Simulation summary

With HISS, we obtain for Sr$_{2}$MnO$_{3}$Cl (100) (P4/nmm) (3.9 Å film) (remark: doubtful: this k-mesh is coarse for a metal) a valence band maximum below the vacuum level of 5.89 eV.
With vdW-DF2, we obtain for a mercury-on-thallium substitution (Hg$_{\mathrm{Tl}}$) in SrTl$_{2}$O$_{2}$ (R$\bar{3}$m) (1 in 14) (remark: doubtful: it includes the strain energy of another functional's geometry) a substitution energy of 1.72 eV.
Calculations on Co substituting for Ni (site 2 of 2) in MgNi2AsO6 (R3) (1 in 8) with PBEsol yield a DOS within ~0.4 eV of E$_{F}$ of 0.241 states/eV per atom, a spin polarisation near the Fermi level of 60.62 %, a cell spin magnetic moment of 11 Bohr magnetons and a maximum site-projected spin moment of 1.307 Bohr magnetons.
Calculations on an iron-on-niobium substitution (Fe$_{\mathrm{Nb}}$) in fergusonite LaNbO$_{4}$ (1 in 4) with CAM-B3LYP yield a computed highest occupied to lowest unoccupied eigenvalue gap of 5.539 eV, a cell spin magnetic moment of 3 Bohr magnetons and a maximum site-projected spin moment of 2.347 Bohr magnetons.
With PET-MAD-S 1.6 (machine-learned potential), we obtain for ordered PbSe$_{0.75}$Te$_{0.25}$ (100) (Imm2) (9.3 Å film) a surface energy of 0.26 J m⁻².
With r2SCAN, we obtain for a barium-on-rubidium substitution (Ba$_{\mathrm{Rb}}$) in Rb$_{2}$RhF$_{6}$ (P$\bar{3}$m1) (1 in 6) a lattice constant a of 5.868 Å, a c lattice constant of 4.715 Å, a mean dopant–neighbour distance over the 12 closest atoms of 2.870 Å and a change in cell volume per atom of -2.885 %.
With PBEsol, we obtain for Pb substituting for Cd (site 2 of 2) in MgCd2Te3 (Cc) (1 in 12) a substitution energy of 0.80 eV.
With r2SCAN, we obtain for Ca6TaO8 (I4/mmm) a DOS within ~0.4 eV of E$_{F}$ of 0.313 states/eV per atom.
With r2SCAN, we obtain for a lead-on-indium substitution (Pb$_{\mathrm{In}}$) in InAl$_{2}$C (P6$_{3}$/mmc) (1 in 8) a lattice constant a of 3.142 Å, a c lattice constant of 13.90 Å, a mean dopant–neighbour distance over the 12 closest atoms of 3.110 Å and a change in cell volume per atom of 0.562 %.
With HSE06, we obtain for VGe$_{2}$ (11$\bar{2}$0) (P6$_{2}$22) (6.3 Å film) a DOS within ~0.2 eV of E$_{F}$ of 0.321 states/eV per atom.
With r2SCAN, we obtain for a gold-on-silicon substitution (Au$_{\mathrm{Si}}$) in BaSi$_{2}$ (P6/mmm) (4.17% Au) a mean dopant–neighbour distance over the 3 closest atoms of 2.435 Å.
With HSE06+D3, we obtain for Bi$_{4}$Sb$_{2}$Se$_{4}$S$_{2}$Te$_{3}$ (P$\bar{1}$) an enthalpy of mixing ΔH$_{mix}$ from the P$\bar{1}$ end members Bi$_{6}$Se$_{4}$S$_{2}$Te$_{3}$ and Sb$_{6}$Se$_{4}$S$_{2}$Te$_{3}$ of -3.339 meV/atom.
Calculations on Ni substituting for Rh in LaRhC2 (P41) (1 in 8) with HSE06 yield a substitution energy of 0.54 eV.
With PBEsol, we obtain for ZnCdHg$_{3}$S$_{2}$Te$_{3}$ (Pm) an enthalpy of mixing ΔH$_{mix}$ from the R3m end members Cd$_{2}$Hg$_{3}$S$_{2}$Te$_{3}$ and Zn$_{2}$Hg$_{3}$S$_{2}$Te$_{3}$ of -1.551 meV/atom.
With r2SCAN, we obtain for CaTiF$_{6}$ (100) (C2/m) (4.1 Å film) a valence band maximum below the vacuum level of 9.43 eV.
Calculations on Zn$_{2}$Si$_{2}$PSb$_{3}$ (C2) with HSE06 yield an atomic volume of 25.1 Å^3/atom.
With r2SCAN+SOC, we obtain for MnAl (Pm$\bar{3}$m) a DOS within ~0.4 eV of E$_{F}$ of 0.512 states/eV per atom, a maximum site-projected spin moment of 3.277 Bohr magnetons and a maximum absolute m$_{orb}$ over all atomic sites of 0.013 Bohr magnetons. As measured, MnAl (τ, P4/mmm) has an ordered moment of 1.94 μB (for Mn).
With PET-OMat-S (machine-learned potential), we obtain for a neutral missing potassium atom (v$_{\mathrm{K}}$) in K$_{2}$Te$_{5}$ (C2/m) (28-atom cell, K-rich) an energy of formation of 2.22 eV.
Calculations on a freestanding sheet of Hf$_{3}$S$_{2}$SeTe$_{3}$ (R3) (1 layer) with rev-vdW-DF2 yield a computed bandgap of 0.00 eV.
With LDA, we obtain for neutral hafnium on the copper site (Hf$_{\mathrm{Cu}}$) in MgHfCuZn (F$\bar{4}$3m) (32-atom cell) a DOS within ~0.4 eV of E$_{F}$ of 0.459 states/eV per atom.
With r2SCAN, we obtain for Ni$_{3}$PdAu$_{2}$Zn$_{2}$ (Fmmm) an atomic volume of 13.5 Å^3/atom.
Calculations on Mo4Cr3 (I4/mmm) with optB88-vdW yield a DOS within ~0.4 eV of E$_{F}$ of 0.863 states/eV per atom.
Calculations on the (11-20) surface of YCu3P2 (P-3m1) (7.9 Å film) with LDA yield a computed bandgap of 0.00 eV.
With WC, we obtain for Ag$_{5}$Au$_{3}$CuSn$_{2}$ (Cm) (remark: doubtful: it includes the strain energy of another functional's geometry) an enthalpy of formation of 0.03 eV atom⁻¹.